{"formula": "hydroxylated monoclinic-HfO2(-111) carrying 2.3 terminal and 2.3 bridging OH/nm², after 4.6/nm² substitutions of Cl for OH", "case": "one impact of a neutral 25 eV Ar atom, at normal incidence onto a 0 K slab, aimed 0.1 Å from the highest Hf, flight line 1.97 Å from Cl (height 1.2 Å above the top) and 0.10 Å from Hf (depth 0.3 Å below the top)", "xc": "r2SCAN molecular dynamics", "remark": "the total energy wasn't well conserved; one trajectory, not a mean", "highest recoil energy among the slab's oxygen atoms [eV]": 0.97, "highest recoil energy among the slab's hafnium atoms [eV]": 9.17, "highest recoil energy among the slab's chlorine atoms [eV]": 1.72}